DFT results

Q: What does DD-r²SCAN give for strontium incorporated on the hafnium sublattice paired with tungsten incorporated on the hafnium sublattice in baddeleyite-type HfO$_2$ (lowest-energy configuration for each charge state) (remark: not checked against measurements)?
A: The defect relaxation volume for q = 0 is 7.3 Å3, the dE_f/dε for biaxial strain in the (001) plane, tension positive, q = 0 is -171 meV/% and the formation energy change per unit tensile strain under [100] uniaxial stress, defect charge 0 is -65 meV/%.

Q: What does HSE give for an O atom (bonded to 1 H at 1.00 Å, 1 Al at 1.74 Å and 1 In at 2.13 Å; bonded to the added H; 2.1 Å into the amorphous InGa3Zn2O8 from the interface) at N on O's site with added H (charge +6; 1.6 Å into the amorphous InGa3Zn2O8 from the interface) in a stack of a-Al$_2$O$_3$ on a-InGa$_3$Zn$_2$O$_8$ (remark: one small model of the interface; includes a wider rearrangement of the stack; an unsure alignment)?
A: The O IAO charge (ground state) is -0.81 e.

Q: What does ωB97M-V//ωB97X-D3(BJ) give for the gas-phase ligand-exchange reaction GaF$_3$ + SiCl(CH$_3$)$_3$ → GaClF$_2$ + SiF(CH$_3$)$_3$?
A: The Eckart tunnelling factor κ at 100 °C for the highest TS is 1, the Eckart tunnelling factor κ at 200 °C for the highest TS is 1, the Eckart tunnelling factor κ at 300 °C for the highest TS is 1 and the Eckart tunnelling factor κ at 400 °C for the highest TS is 1.

Q: What does PBE0-D3(BJ)/SMD//B3LYP-D4 give for the Ge-Ge bond oxidation of Ge(OH)$_3$-GeH$_3$ (germanium cluster model) by H$_2$O$_2$ with HF in aqueous solution (3 extra waters included explicitly, relative to the preassociated etchant at 1 M, multistep oxidation path) (remark: this method missed its lab check; B3LYP-D4 and ωB97M-V disagree, so the saddle may be misplaced; ωB97M-V's barriers for Ge and SiGe are far above those from measured etch rates)?
A: The ΔG‡ at 25 °C (maximum rise in G from the reactants or any prior minimum) is 122.9 kJ/mol and the log10(k$_{Eyring}$/s⁻¹) per bond at 25 °C with 1 mol/L pre-associated etchant is -8.7.

Q: What does r²SCAN+rVV10 give for monolayer-H-terminated 4H-SiC(000$\bar{1}$), one H per surface C atom, after adsorbing 12.2 O per nm² (periodic surface cell, 0.98 nm² in area) (remark: a rebuilt layer, which a real surface needn't reach; on the hexagonally stacked one of this polytype's two terraces; this method missed its lab check on level shifts)?
A: The surface-modification-induced change in vacuum level relative to the electrostatic potential at the slab center is 0.23 eV.

Task: estimate the r²SCAN + transition-state theory with a kT/h prefactor result for the oxygen monovacancy in the near-interface region of nitrogen-incorporated SiO$_2$ on the 4H-SiC polar faces (5.6 Å into the amorphous SiO2 from interface 1, the Si face, (0001), of 4H-SiC against nitrided SiO2, total charge 0, reaction: Si-Si + H2O → Si-OH + H-Si) (remark: one path at one site in one model; may include a change elsewhere in the stack; not checked against measurements).
Answer: lg(k$_f$/s⁻¹), ZPE-corrected, at 125 °C -0.5, lg(k$_f$/s⁻¹), ZPE-corrected, at 400 °C 5.2, log10(k$_{rev}$/s⁻¹) with zero-point energy correction at 125 °C -31.3 and log10(k$_{rev}$/s⁻¹) with zero-point energy correction at 400 °C -13.0

Q: What does DD-PBE0 on HSE06 geometries give for silicon incorporated on the lanthanum sublattice paired with a missing oxygen atom in hexagonal La$_2$O$_3$ (P$\bar{3}$m1, no. 164) (charge 0, spin 1/2, on the O site with 4 La at a mean 2.39 Å, about Cs symmetry, nucleus: O with 4 La at 2.36 to 2.41 Å, 4.66 Å from the atom with the most spin) (remark: this charge is never the stable one)?
A: The ¹⁷O isotropic hyperfine coupling constant is -1.79 MHz, the anisotropic part b of the ¹⁷O hyperfine interaction (A∥ = a$_{iso}$ + 2b) is -1.71 MHz and the N↑ − N↓ in the atom's Voronoi cell is 0.027 electrons.

Task: estimate the r²SCAN ΔSCF on r²SCAN+rVV10 geometries result for an O atom (in C4H12NO3Si; bonded to O and C) of the adsorbed product of the step O-SiMe2(NMe2)* + O3 → O-SiMe(NMe2)(OOOMe)* (earlier: SiMe2(NMe2)2 binds at O-H and loses NMe2 as HNMe2) on (101) face of alpha-cristobalite SiO$_2$ carrying 4.9 hydroxyls per square nanometre as single silanols (coverage = 0.61/nm2) (remark: its lab check passed, but had no case like this; the product may have lower forms; less sure, as electrons probably drifted into a level that the hole pulls down).
Answer: O 1s binding energy (referenced to the vacuum level of the adsorbate-free surface, calibrated to one measured line) 539.44 eV, O 1s CLS relative to the substrate component 1.47 eV and relaxation contribution to the O 1s chemical shift with respect to the substrate peak -0.23 eV

Task: estimate the HSE06-D3(BJ)//r²SCAN+rVV10 result for the etch step (*Ge)GeBr3 + HBr(g) → *GeH + GeBr4(g) (HBr breaking the last Ge-Ge back bond; once the site has reacted with 2 Br2) on (2×1)-reconstructed Ge(100) surface with each dimer atom capped by a single Br (simulation box with 1.28 nm² in-plane area) (remark: r2SCAN+rVV10 missed its lab check on barriers; a barrierless path may exist; a higher saddle may lie on the way; includes the strain of a crowded layer; other bonds change too; the saddle covers only a later part of the step).
Answer: activation barrier with respect to the path's initial configuration 0.85 eV and transition-state energy relative to the separated reactants -0.18 eV

Q: What does optB86b-vdW on r²SCAN geometries give for aluminum vacancy (v$_{\mathrm{Al}}$) diffusion in AlIr (Pm$\bar{3}$m, no. 221) (diffusion of a constituent element) (remark: not checked against measurements; an upper bound; activation energies built on it missed their lab check)?
A: The migration barrier in all three dimensions is 2.21 eV.

Q: What does r²SCAN+rVV10 give for the band of the antisymmetric C-H stretch of CH3 bonded to Pt (2 modes per cell) at the reacting site after the step Pt(MeCp)Me3 → Pt(MeCp)Me2* + Me* on pristine Mo(110) (computational cell 1.1 nm² in area) (remark: not checked against measurements; other bonds also changed, which the equation doesn't show; the product may have lower forms)?
A: The integrated IR absorption intensity per cell, polarised along the surface normal is 1.6 km/mol.

Task: estimate the BEEF-vdW on rev-vdW-DF2 geometries result for an ordered monolayer of the phosphonic acid C4H11O3P (R-PO(OH)2 → RPO3H* + ½ H2, R = butyl) on bare RuAl(110) (remark: this kind of calculation missed its lab check; r2SCAN+rVV10's magnetism here may be an artefact).
Answer: energetically most favourable coverage on a per-molecule basis, of 3.19 and 3.99 3.19 molecules/nm²

Task: estimate the PBEsol on r²SCAN geometries result for Sn migration by the vacancy mechanism in TaSi2 (P6222) (on Si's site, paired with a vacancy of Si) (remark: not checked against measurements).
Answer: solute–vacancy binding enthalpy at 0 K (positive when the pair is bound) 0.44 eV

Q: What does RPBE on rescaled r²SCAN geometries give for a freestanding 1.75-nm-thick (100)-oriented thin film of CoSi (P2$_1$3, no. 198) (thickness: 32 atomic layers, both terminations: Co/Si, cut 0.87 Å above the next Co/Si layer, top-face adsorbate: H (ordered, 5.2 atoms/nm²), T: 300 K, current: in-plane <100> axis of higher conductance) (remark: not checked against measurements; functionals differ widely on its moments)?
A: The conductance per unit width in the ballistic limit is 4.39 G₀/nm, the area-normalized ballistic conductance is 0.191 ×10¹⁵ S/m², the ratio of ballistic conductance per cross-sectional area to that of the bulk is 2.53, the (σ/τ)/(σ/τ)_bulk at equal constant τ is 2.14, the majority-spin ballistic conductance fraction G$_{maj}$/(G$_{maj}$ + G$_{min}$) is 57 % and the ballistic conductance normalised by that of the bare film for the same transport direction is 0.867.

Task: estimate the r²SCAN result for the GeO$_2$(100) surface (P4$_2$/mnm, no. 136) (rutile structure, 17.7 Å thick slab, O-terminated on both sides, relaxed in a (1×1) surface cell, cleaved between atomic planes 0.50 Å apart, topmost O atom).
Answer: atomic displacement along the outward surface normal from the bulk-truncated position 0.11 Å, lateral displacement relative to the bulk-terminated position 0.25 Å, net Bader charge -1.16 e and minimum O-Ge distance 1.814 Å

Q: What does r²SCAN give for an O vacancy with added 2 H near the interface of amorphous Al2O3 on ZnO(11-20) (depth in ZnO = 0.5 Å, relative to interface 1) (remark: one site in one model; a metastable level in HSE06; the passivant doesn't stay bonded at the defect; a nearby site is lower; a lower state of another sort isn't counted; the same calculation in HSE06 missed its lab check)?
A: The (+4/+3) charge transition level above the VBM of ZnO is 1.00 eV.

Q: What does HSE give for iridium incorporated on the tin sublattice in rutile SnO$_2$ (charge +2, spin 1/2, about D2h symmetry, nucleus: Sn with 6 O at 2.04 to 2.16 Å, 3.75 Å from the atom with the most spin, mean of 4 alike) (remark: the isotropic part lacks core polarization)?
A: The smallest-magnitude ¹¹⁹Sn A-tensor principal component is 18.7 MHz, the ¹¹⁹Sn HFC tensor principal value (second largest in magnitude) is 19.2 MHz and the A(¹¹⁹Sn) principal value (largest in magnitude) is 20.9 MHz.

Task: estimate the r²SCAN+rVV10 result for a gain peak (mostly the scissor of CH2 bonded to two Ir) in the infrared difference spectrum (after less before, reacting groups only, field normal to the surface, 20 cm-1 line width) of the step Me* → CH2* + H* (earlier: Me is adsorbed alone) on pristine Ir(111) (computational cell 1.0 nm² in area) (remark: not checked against measurements; other bonds also changed, which the equation doesn't show; the product may have lower forms).
Answer: integrated absorption intensity A gained per cell, as for one IR line of equal height 2.8 km/mol

Q: What does r²SCAN give for beryllium incorporated on the boron sublattice paired with beryllium incorporated on the boron sublattice in BN (F$\bar{4}$3m, no. 216) (lowest-energy configuration for each charge state) (remark: not checked against measurements)?
A: The minimum eigenvalue of the elastic dipole tensor P(q = -1), electron chemical potential at the VBM (positive for a defect that expands the host) is 6.1 eV, the intermediate principal value of the force dipole tensor (elastic dipole, positive for dilation of the crystal) in the -1 charge state, E$_F$ at the valence band top is 15.9 eV and the elastic dipole tensor, max. principal value (q = -1, E$_F$ at VBM, > 0 for expansion) is 17.8 eV.

Task: estimate the r²SCAN+rVV10 result for the Rh(111)/Pca2_1-Hf$_{0.5}$Zr$_{0.5}$O$_2$(111)/Rh(111) junction in short circuit (6 cation planes thick, ordered alloy, fcc Rh strained to fit the film, abrupt single-domain model, polarization counted from cubic fluorite, with 1 O added for each outermost cation at its top interface, polarized away from the top interface, at the interface that the polarization points toward) (remark: not checked against measurements).
Answer: N$_{contacts}$/A for O(film)–Rh(electrode) 6.6 per nm², smallest interatomic separation between film-side O and electrode-side Rh 2.02 Å, mean separation of film O and electrode Rh atoms in contact across the interface 2.06 Å, N$_{contacts}$/A for Zr(film)–Rh(electrode) 17.7 per nm², smallest interatomic separation between film-side Zr and electrode-side Rh 2.91 Å and mean separation of film Zr and electrode Rh atoms in contact across the interface 3.38 Å

Task: estimate the r²SCAN result for Co diffusion along the coincidence interface of Cu(111) with Al-terminated wurtzite AlN(0001) (near-coincidence 13:9 cell, rotated through 13.9°, AlN layer under -2.2% and -2.2% in-plane strain) (remark: this method missed its lab check; an idealized interface).
Answer: ΔE for moving the solute from its most stable bulk Cu site to the segregation site (negative = downhill) -0.01 eV

Q: What does RPBE give for a single In atom adsorbed on Al(100) (remark: the same calculation in r2SCAN+rVV10 missed its lab check on barriers)?
A: The ΔE$_{hop}$, easy direction is 0.233 eV.

Q: What does rev-vdW-DF2 give for HCOOH* dissociation into HCO* and OH* on F-precovered Ru(0001) (11.8 F/nm²) (slab area 1.02 × 10⁻¹⁴ cm² per cell) (remark: not checked against measurements)?
A: The Δ$_r$E for separately adsorbed species is 1.58 eV.

Task: estimate the HSE result for Ni on Zr's site in monoclinic ZrO2 (P21/c) (charge 0, spin 1, about C1 symmetry, nucleus: Ni with 6 O at 1.86 to 2.18 Å, part of the defect and with the most spin) (remark: transition-metal guests' couplings missed their lab check; a lower, rearranged state exists; much of the isotropic part may be the PAW potential's error; the orbital term is left out, and may be large).
Answer: isotropic ⁶¹Ni hyperfine interaction 20.1 MHz

Task: estimate the ωB97X-D3(BJ) result for the transition state of the gas-phase protolysis SnCl4 + CH3CH(CH3)OH → Sn(CH3CH(CH3)O)Cl3 + HCl (singlet path).
Answer: length of the forming H–Cl bond 1.44 Å and Mayer bond order of the forming H-Cl bond 0.66

Q: What does PBE0-D3(BJ)//ωB97X-D3(BJ) give for the gas-phase dissociation MgPhCl → MgCl + Ph (remark: not checked against measurements)?
A: The BDE at 0 K is 2.90 eV.

Q: What does r²SCAN give for a Ga atom (with a share of the trapped electrons; neighbours O at 1.90, 1.93 and 1.93 Å; nearest metal Ga at 2.66 Å; 1.64 Å from the defect) at an O vacancy (charge 0; the missing O was bonded to 3 Ga; nearest metals Ga at 1.5 Å, Ga at 1.6 Å, Ga at 2.4 Å, In at 3.4 Å and Ga at 3.4 Å) in amorphous In-Ga-O with In:Ga = 1:1 (remark: not checked against measurements; a learned potential made the glass; with the core hole its sign may differ)?
A: The initial-state Ga 1s core-level binding energy shift relative to the Ga average in the defect-free film is 0.13 eV and the initial-state Ga 1s core-level binding energy shift relative to the same atom in the defect-free structure is 0.06 eV.

Task: estimate the r²SCAN+rVV10 result for a bilayer of α-In2Se3-type Ga2Te3 (fourfold side up) on α-In2Se3-type Ga2Te3 (fourfold side down) in AbBcA CaBbC stacking (atomic planes listed from the bottom, A/B/C for anions and a/b/c for cations) (remark: not checked against measurements; a layer's own planes slip at some shifts, so it may keep its form only by symmetry).
Answer: ΔE relative to AbBcA BcAaB stacking 19.22 meV per unit cell, d$_{int}$ (distance between the layers' facing atomic planes) 3.442 Å, rigid-layer shear mode frequency 9.9 cm⁻¹ and rigid-layer breathing mode frequency 18.8 cm⁻¹

Q: What does HSE give for iron incorporated on the gallium sublattice paired with tin incorporated on the gallium sublattice in wurtzite GaN (lowest-energy configuration for each charge state) (remark: not checked against measurements)?
A: The algebraically smallest eigenvalue of P$_{ij}$, the elastic dipole tensor, in the 0 charge state (positive if the crystal expands) is 9.4 eV, the intermediate eigenvalue of the elastic dipole tensor in charge state 0 (positive for lattice expansion) is 11.6 eV and the maximum eigenvalue of the elastic dipole tensor P$_{ij}$ for q = 0 (positive = expansive) is 12.5 eV.

Q: What does DD-PBE0 on HSE06 geometries give for Al on In's site next to Al on In's site in bixbyite In2O3 (Ia-3) (charge +1, spin 1/2, on the In site with 6 O at a mean 2.18 Å and the In site with 6 O at a mean 2.19 Å, about C1 symmetry, nucleus: Al with 6 O at 1.88 to 2.13 Å, part of the defect, 1.88 Å from the atom with the most spin)?
A: The ²⁷Al nuclear quadrupole coupling constant (NQCC) is -6.27 MHz and the N↑ − N↓ in the atom's Voronoi cell is -0.011 electrons.

Q: What does rev-vdW-DF2 give for an ordered monolayer of the thiol C6HF5S (R-SH → RS* + H*, R = pentafluorophenyl, H* on a surface anion) on bare wurtzite ZnO(10-10) (2.39 molecules per nm², 2 per cell) (remark: this kind of calculation missed its lab check)?
A: The molecular layer thickness, taken as the vertical distance from the uncoated surface's top atom to the layer's top atom, H not counted is 5.4 Å.

Q: What does r²SCAN + Landauer transport give for Ni at the Σ9 (114)[1-10] symmetric tilt grain boundary in fcc Rh (substituting for Rh, 3.26 solute atoms per nm²) (remark: this method missed its lab check on pure metals' clean boundaries; what a magnetic solute adds depends strongly on the functional; the functionals differ on the solute's moment; may not be converged)?
A: The spin-up RA product is 0.879 fΩ m² and the spin-down channel area-specific resistance is 0.842 fΩ m².